DFT results

| compound | symmetry | case | functional | remark | result |
|---|---|---|---|---|---|
| orthorhombic Ga5AlN6 | Pmm2 | neutral Al vacancy, supercell size: 48 atoms | B3LYP | - | calculated largest energy gap near the Fermi level 1.276 eV; calculated ε(lowest unoccupied) − ε(highest occupied) 1.246 eV; total spin magnetic moment of the cell 3 μ_B; largest single-site spin moment (m_max) 0.553 μ_B |
| triclinic In6Ga2P3As5 | P1 | neutral As vacancy (site 2 of 5), supercell size: 32 atoms | DFT-HSE06 | doubtful | calculated largest energy gap near the Fermi level 0.647 eV; total spin magnetic moment of the cell 0.000 μ_B; largest single-site spin moment (m_max) 0.000 μ_B |
| NbRu5Si4 | P4/mmm | (110) surface, 8.2 Å film | DFT-r2SCAN | - | average nearest-neighbor distance ⟨dNN⟩ 2.489 Å; slab thickness d between the centres of the outermost atoms 6.328 Å; shortest interatomic distance d_min 2.420 Å |
| CaMnF6 | C2/m | - | HSEsol | - | calculated E_gap 5.49 eV |
| tetragonal SrNb7O9 | P4/mmm | neutral O vacancy (site 2 of 4), 34-site supercell, all Δμ = 0 relative to the elemental phases | MS1 | doubtful: it includes the strain energy of another functional's geometry | formation energy 6.13 eV |
| SnSSe | P63mc | Sb substituting for S, 1 in 8 | DFT (LDA) | doubtful: it relaxed to a cell whose proportions differ from the given one's by over 8% | ΔE_sub 1.56 eV |
| rhombohedral BaPtZnIn | R3m | (11-20) slab, 4.5 Å thin film | DFT-PBEsol | - | density of states within about 0.2 eV of the Fermi energy 0.707 states/eV per atom |
| CsRbTl2I4 | P2/m | Pb substituting for Tl (site 1 of 2), 1 in 8 | CAM-B3LYP | - | calculated ε(lowest unoccupied) − ε(highest occupied) 3.817 eV; total spin magnetic moment of the cell 1 μ_B; largest single-site spin moment (m_max) 0.558 μ_B |